First-principles data

Compound  Space group  Case  Functional  Remark  Lowest zone-centre optic mode frequency (negative when imaginary) [cm⁻¹]
ZnCuYLa  No. 216  fixed LaYAgZn cell  r2SCAN  -  57.64
Cs2SnF3Br  I4mm  -  SevenNet-0 (machine-learned potential)  -  -116.1
TaZrMg  No. 67  -  r2SCAN  -  38.17
ZnAgCuSiSTe3  No. 1  (001) plane strained biaxially by +0.8%  HSE06  -  47.71
Mn2GeTe4  No. 121  -  SevenNet-l3i5 (machine-learned potential)  doubtful: it relaxed to a cell whose proportions differ from the given one's by over 8%  47.63
Ni2PtMo  No. 25  -  SevenNet-0 (machine-learned potential)  -  79.85
Ga4Al2Ca  No. 139  -  PET-MAD-S 1.6 (machine-learned potential)  -  27.76
AgSc4Zr  P4/mmm  -  MACE-MPA-0 (machine-learned potential)  -  64.55
Cs2HOCl  No. 11  -  MACE-MPA-0 (machine-learned potential)  -  37.75
SnHgSTe  No. 12  -  PBEsol  -  -30.33
VLiI3  No. 194  -  r2SCAN  not the ground state  -170.8
ordered In0.25Al0.75P0.5Sb0.5  No. 160  (0001) plane strained biaxially by +1.5%  r2SCAN  -  45.50